Simulation summary

## UCuP2 (space group I4/mmm, no. 139), As at the P position (4-fold site), x_As = 5%
r2SCAN meta-GGA results
density of states within about 0.4 eV of the Fermi energy: 0.684 states/eV per atom
spin polarisation near the Fermi level: 62.57 %
net spin magnetic moment per cell: 19.95 Bohr magnetons
largest single-site spin moment (m_max): 1.984 Bohr magnetons

## Ca4Pt8Al5GaSi2 (space group Cmm2, no. 35), far configuration
MS-B86bl results
density of states within about 0.4 eV of the Fermi energy: 0.451 states/eV per atom

## ScTiMn4 (space group F-43m), neutral Sc vacancy, 24-atom cell
r2SCAN meta-GGA results
remark: doubtful
average outward movement of the atoms coordinating the defect site: 0.038 Å
max. displacement of host atoms: 0.059 Å

## B2 CoAl, As at the Al position, x_As = 12.5%
DFT (PBEsol) results
density of states within about 0.4 eV of the Fermi energy: 0.520 states/eV per atom
spin polarisation near the Fermi level: 27.53 %
net spin magnetic moment per cell: 2.947 Bohr magnetons
largest single-site spin moment (m_max): 0.406 Bohr magnetons

## TaVW4 (space group P4/mmm, no. 123), neutral W vacancy defect (next to 4 Ta, 1 V and 9 W), 24-atom supercell, elemental reference states
PET-MAD-S 1.6 (machine-learned potential) results
defect formation energy: 3.21 eV

## Hf4Co7Ge3Si3 (space group R3m, no. 160), neutral antisite Co on the Ge sublattice, calculated in a cell of 34 atoms
DFT (PBEsol) results
density of states within about 0.4 eV of the Fermi energy: 0.431 states/eV per atom
spin polarisation near the Fermi level: -0.83 %
net spin magnetic moment per cell: 2.894 Bohr magnetons
largest single-site spin moment (m_max): 1.520 Bohr magnetons

## BaBi2Al2O7 (space group R32, no. 155), As at the Bi position, 1 out of 8
r2SCAN+D3(BJ)-ATM results
ΔE_sub: -0.73 eV

## Ru8Si3Ge9 (space group P1)
DFT (PBEsol) results
remark: doubtful: the cells may differ in a second way, such as a distortion that only some of them made, so their differences needn't come from the stated change
directional harmonic mean hole mass ⟨1/mh*⟩⁻¹: 0.275 m₀
ΔH_mix relative to Ru2Ge3 (P-4c2) and Ru2Si3 (P-4c2): 8.121 meV/atom

## (110) Nb3Ag2 surface (space group I4/mmm, no. 139), thickness t = 4.7 Å
DFT (PBEsol) results
γ_surf: 1.83 J m-2

## SrInP (space group P4/nmm), (100) surface, 10.7 Å film
vdW-DF-C09 results
computed band gap: 0.00 eV

## (11-20) Rb2LiCoCl6 surface (space group P-3m1, no. 164), thickness t = 6.8 Å
vdW-DF3-opt2 results
remark: doubtful: it includes the strain energy of another functional's geometry
γ_surf: 0.26 J m-2

## MgZrTiO5 (space group Cmc2_1, no. 36)
SevenNet-0 (machine-learned potential) results
bulk modulus B0: 139 GPa

## (11-20) LaRuSbO6 surface (space group P312, no. 149), thickness t = 5.3 Å
r2SCAN+D3(BJ) results
largest single-site spin moment (m_max): 0.857 Bohr magnetons

## (11-20) RaO surface (space group P6_3/mmc, no. 194), thickness t = 15.5 Å
LDA (VWN) results
remark: doubtful: it includes the strain energy of another functional's geometry
γ_surf: 0.63 J m-2

## (110) CaNiIn4 surface (space group Cmcm, no. 63), thickness t = 12.7 Å
r2SCAN meta-GGA results
density of states within about 0.2 eV of the Fermi energy: 0.448 states/eV per atom

## (101) Ru2PtGa3 surface (space group P4/mmm, no. 123), thickness t = 8.6 Å
WC results
remark: doubtful: it includes the strain energy of another functional's geometry
γ_surf: 2.16 J m-2

## (10-10) Ca2Cu3 surface (space group P-3m1, no. 164), thickness t = 10.6 Å
HSE06 hybrid DFT results
computed band gap: 0.00 eV

## A-La2O3, Ti at the La position, 1 out of 18
r2SCAN meta-GGA results
remark: doubtful: the run may have ended in a false, metastable or unconverged electronic or spin state
ΔE_sub: 2.44 eV

## Cu3In (space group I4/mmm)
HSE06 hybrid DFT results
density of states within about 0.4 eV of the Fermi energy: 0.227 states/eV per atom

## Fe6Co5Pd (space group P-3m1, no. 164)
PBEsol+DMFT results
maximum long-time d-shell magnetic moment in the paramagnetic phase: 2.498 Bohr magnetons
largest instantaneous d-electron local moment: 2.725 Bohr magnetons

## GdNbO4 (space group I41/a), (101) surface, 9.4 Å film
HSE06 hybrid DFT results
E_vac − E_CBM: 1.20 eV

## (11-20) RbNbCl6 surface (space group R-3, no. 148), thickness t = 9.4 Å
N12-SX results
computed band gap: 3.66 eV

## Cs2MgI4 (space group I4/mmm, no. 139)
WC results
heat of formation: -1.52 eV/atom

## ZrSiS (space group P4/nmm, no. 129), Zn at the Si position, 1 out of 8
SCAN results
remark: doubtful: it includes the strain energy of another functional's geometry
ΔE_sub: 0.72 eV